Simulation summary

1. Se3 V2, 2D form: HISS (remark: doubtful: the k-points may have missed a band edge, or a crossing of bands) calculated energy gap between occupied and unoccupied states 0.024 eV
2. In5Ga3Se5S3 [P3m1], N substituting for S (site 1 of 3), 1 in 9: HISS calculated energy gap between occupied and unoccupied states 0.586 eV
3. rhombohedral Sn1 Te8 Ti4 [R-3m, #166], antimony substituting for tellurium (4-fold site), 1 out of 16: vdW-DF3-opt2 calculated energy gap between occupied and unoccupied states 0.000 eV
4. monoclinic silver carbonate, platinum substituting for silver, 1 out of 12: DD-r2SCANH calculated energy gap between occupied and unoccupied states 1.847 eV, net magnetic moment of the simulation cell (spin only) 1 μB, highest spin moment of any atom 0.498 μB
5. C40 molybdenum disilicide, calcium substituting for molybdenum, 1 out of 9: HSE06 hybrid DFT calculated energy gap between occupied and unoccupied states 0.000 eV
6. rhombohedral Al6 Ge5 [R-3c, #167], cobalt substituting for aluminum, 1 out of 24: DFT (PBEsol) calculated energy gap between occupied and unoccupied states 0.000 eV
7. trigonal Ge8 Si1 Sn3 [P3m1, #156]: HSE06 hybrid DFT calculated energy gap between occupied and unoccupied states 0.000 eV
8. orthorhombic Ba2 Bi1 Hg1 Sb1 [Cmc21, #36], selenium substituting for antimony, 1 out of 6: PBEsol+D3 calculated energy gap between occupied and unoccupied states 0.000 eV